DFT results

* hexagonal Ag5Y3 [P-62m]: r²SCAN volume-normalized absorption cross section of a small nanosphere in water (400–700 nm) 29 μm²/μm³, volume-normalized absorption cross section of a small nanosphere in water (700–1350 nm) 6.7 μm²/μm³
* GeI3Cl [Pmn21]: r2SCAN+rVV10 Ge 4s orbital occupancy per atom 1.3, occupied Ge 4s band center relative to the valence band maximum -9.53 eV, Ge 4p orbital occupancy per atom 2.2, I 5p orbital occupancy per atom 5.1, occupied I 5p band center relative to the valence band maximum -1.48 eV, Cl 3p orbital occupancy per atom 5.3
* monoclinic BaB2S4 [P21/c]: r²SCAN Ba 5p orbital occupancy per atom 6.0, occupied Ba 5p band center relative to the valence band maximum -12.34 eV, B 2p orbital occupancy per atom 2.3, S 3p orbital occupancy per atom 4.6, occupied S 3p band center relative to the valence band maximum -2.71 eV
* tetragonal Sn2Lu2Ca2O [I4/mmm]: r²SCAN average net Bader charge per Ca atom 1.40 e, average net Bader charge per Lu atom 1.58 e, average net Bader charge per Sn atom -2.21 e, average net Bader charge per O atom -1.52 e
* tetragonal InZn3Sr4 [I4/mmm]: r²SCAN Zn 3d orbital occupancy per atom 10, zinc 3d band centre (filled states only, Fermi level at zero) -7.17 eV, In 5s orbital occupancy per atom 1.7, indium 5s band centre (filled states only, Fermi level at zero) -5.09 eV, In 5p orbital occupancy per atom 3.4, indium 5p band centre (filled states only, Fermi level at zero) -0.96 eV
* monoclinic Y6P2Se3S [C2/m]: r²SCAN bare Drude plasma energy 3.79 eV, minimum principal-axis bare plasma energy ħω_p,min 3.08 eV, lowest plasmon energy 2.13 eV, width of the transparency window above the plasmon 0.00 eV, −Re(ε)/Im(ε) at a wavelength of 633 nm 0.59, solar absorptance α_s (opaque) 48 %
* tetragonal Ga6CuCa [P4/mmm]: r²SCAN ħω_p 5.40 eV, root mean square (RMS) electron velocity on the Fermi surface 9.26 ×10⁵ m/s, bulk resistivity × electron mean free path 16.7 ×10⁻¹⁶ Ω m², plasma frequency along the direction where it is lowest 4.06 eV, largest intraband plasma frequency 5.96 eV, resistivity scaling figure of merit ρλ for the best axis 14.1 ×10⁻¹⁶ Ω m²
* Sc2AuSi2 [P4/mbm]: r²SCAN (remark: metallic, and in good metals electrons carry most of the heat) bulk-to-shear modulus ratio 1.66, longitudinal elastic wave velocity (v_l) 5.69 km/s, transverse sound velocity 3.29 km/s, average sound velocity 3.65 km/s, Debye temperature θ_D 419 K, minimum phonon thermal conductivity 1.0 W m-1 K-1
* monoclinic Pd2AgBr6 [C2/c]: r2SCAN+rVV10 average Bader volume per Ag atom 18.6 Å³, average Bader volume per Pd atom 17.8 Å³, average Bader volume per Br atom 30.3 Å³
* BaPtS3 [P63/mmc]: r2SCAN shifted to the HSE06 gap real part of the refractive index at 589 nm with the electric field perpendicular to c 3.36, index of refraction for c-polarized light (589 nm) 3.71
* Li2Mn(CO3)(PO4) [P21/m]: r2SCAN+U C–O nearest-neighbor distance 1.25 Å, P–O nearest-neighbor distance 1.53 Å, Mn–O nearest-neighbor distance 1.90 Å, Li–O nearest-neighbor distance 1.96 Å
* cubic In4Ni4Ba3 [I-43m]: r²SCAN 450 nm reflectance 47 %, 550 nm reflectance 53 %, 633 nm reflectance 56 %, 650 nm reflectance 56 %
* HfSnSe3 [Pnma]: r2SCAN+rVV10 Hf 5d orbital occupancy per atom 2.6, Sn 5s orbital occupancy per atom 1.8, occupied Sn 5s band center relative to the valence band maximum -5.52 eV, Sn 5p orbital occupancy per atom 1.8, Se 4p orbital occupancy per atom 4.5, occupied Se 4p band center relative to the valence band maximum -2.69 eV
* hexagonal Ga3In3PtGe2 [P-62m]: r²SCAN average Bader volume per Pt atom 23.3 Å³, average Bader volume per In atom 20.8 Å³, average Bader volume per Ga atom 16.4 Å³, average Bader volume per Ge atom 22.4 Å³
* La6Ir3Au [P21/m]: r²SCAN calculated energy gap 0.00 eV
* monoclinic SnCe2Cs2S6 [C2/m]: r2SCAN+rVV10 V_zz at the Cs nucleus -11.9 ×10²¹ V/m², quadrupole asymmetry parameter for cesium 0.22, modulus of the cesium nuclear quadrupole coupling e²Qq/h 0.988 MHz, highest Cs NQR frequency 0.211 MHz, V_zz at the Sn nucleus -1.45 ×10²¹ V/m², quadrupole asymmetry parameter for tin 0.16
* cubic RhV6As [Pm-3]: r²SCAN V_zz at the V nucleus 3.60 ×10²¹ V/m², quadrupole asymmetry parameter for vanadium 0.62, modulus of the vanadium nuclear quadrupole coupling e²Qq/h 4.53 MHz, highest V NQR frequency 0.932 MHz, V_zz at the Rh nucleus 0.00 ×10²¹ V/m², V_zz at the As nucleus 0.00 ×10²¹ V/m²
* WFeSi [F-43m]: r²SCAN average Bader volume per W atom 15.2 Å³, average Bader volume per Fe atom 12.5 Å³, average Bader volume per Si atom 14.1 Å³
* BaCa2MgSi2O8 [P-3]: r²SCAN electron effective mass in the ab plane 0.41 mₑ, conduction-band effective mass along c 0.50 mₑ
* pyrochlore Hg2Cu2SF6: r²SCAN average net Bader charge per Cu atom 1.41 e, average net Bader charge per Hg atom 0.97 e, average net Bader charge per S atom -0.34 e, average net Bader charge per F atom -0.74 e
* trigonal RuKAsO6 [P312]: r²SCAN As–O nearest-neighbor distance 1.85 Å, Ru–O nearest-neighbor distance 1.90 Å, K–O nearest-neighbor distance 2.80 Å
* orthorhombic GaPd3 [Cmcm]: r²SCAN calculated energy gap 0.00 eV
* tetragonal ScMgON [P4/mmm]: r²SCAN average volume per atom 10.6 Å³/atom
* FrCoS2 [Immm]: r2SCAN+rVV10 magnetic moment 0.15 Bohr magnetons per atom
* tetragonal Al4Au4Ba [I4/m]: r²SCAN ħω_p 2.90 eV, root mean square (RMS) electron velocity on the Fermi surface 6.20 ×10⁵ m/s, bulk resistivity × electron mean free path 39.3 ×10⁻¹⁶ Ω m², plasma frequency along the direction where it is lowest 2.65 eV, largest intraband plasma frequency 3.34 eV, resistivity scaling figure of merit ρλ for the best axis 32.0 ×10⁻¹⁶ Ω m²
* tetragonal Al12MgSc3 [P4/mmm]: r²SCAN average volume per atom 17.1 Å³/atom
* monoclinic C2H7CoO8P [P21/c]: r2SCAN+U+rVV10 formation energy per atom -1.25 eV atom⁻¹
* tetragonal Sn2CuPd6 [P42/mnm]: r²SCAN average Bader volume per Pd atom 16.4 Å³, average Bader volume per Cu atom 11.3 Å³, average Bader volume per Sn atom 15.3 Å³
* trigonal Y2SrSe3 [P-3m1]: r2SCAN+rVV10 resistivity–mean free path product along the worst axis 74.7 ×10⁻¹⁶ Ω m²
* monoclinic IrAgF5 [C2/c]: r²SCAN average net Bader charge per Ag atom 0.91 e, average net Bader charge per Ir atom 2.13 e, average net Bader charge per F atom -0.61 e
* trigonal Hg3O6S [P3121]: r2SCAN+rVV10 electron effective mass in the ab plane 0.32 mₑ, conduction-band effective mass along c 0.47 mₑ
* cubic HgNaCs2F6 [Fm-3m]: r²SCAN magnetic Curie temperature 86 K, T_MFA 108 K, paramagnetic Curie–Weiss temperature 108 K, magnon energy bandwidth 74 meV